Computed values

Compound; Space group; Theory; Result; measured
wurtz-stannite Cu2CdSiS4; -; PBEsol+D3; "calculated max. energy gap near EF 1.264 eV; calculated highest occupied to lowest unoccupied eigenvalue gap 1.264 eV"; band gap = 2.45 eV (orthorhombic)
Li2NiIn; F-43m, no. 216; r²SCAN; density of states within about 0.4 eV of the Fermi energy 0.447 states/eV per atom; -